Q: What does LDA give for TiSiSe (P4/nmm, No. 129)?
A: The Voigt–Reuss–Hill shear modulus is 98.23 GPa, the isotropic Young's modulus in the Voigt–Reuss–Hill (VRH) scheme is 237.1 GPa, the second-order elastic constant C$_{11}$ is 264.1 GPa, the second-order elastic constant C$_{12}$ is 90.75 GPa, the second-order elastic constant C$_{13}$ is 77.63 GPa and the second-order elastic constant C$_{33}$ is 203.9 GPa.

Q: What does PET-OMAD-S (machine-learned potential) give for CaMg$_{2}$C$_{3}$N$_{6}$ (C2/m, No. 12)?
A: The Voigt–Reuss–Hill shear modulus is 28.51 GPa, the isotropic Young's modulus in the Voigt–Reuss–Hill (VRH) scheme is 77.24 GPa, the maximum phonon frequency at Γ (simulation cell) is 2094 cm^-1, the alloy formation enthalpy from the R-3m parent compounds CaCN$_{2}$ and MgCN$_{2}$ is 9.085 meV per atom, the ν$_{VRH}$ is 0.354 and the speed of sound (longitudinal, polycrystalline) is 7.207 km s⁻¹.